Computed values

At the transition-state theory on r2SCAN+rVV10 (no better than guessing on published processes) level, the initial uptake of WF6 after the inhibitor acetylacetone (enol) (100 Pa; a full layer wherever it stays) on bare (100) face of TiN vs. amorphous SiO2 with 4.1 OH per nm² (precursor at 10 Pa) (remark: this method missed its lab check on sticking probabilities; first steps on ideal surfaces, not a film's selectivity; one patch of a glass that a learned potential made; the slab has a lower form; this approach missed its lab check on selectivity; uptake on TiN(100) may be too high) shows a log10 of the uptake rate on TiN(100) over that on SiO2 at 250 °C of -7.6.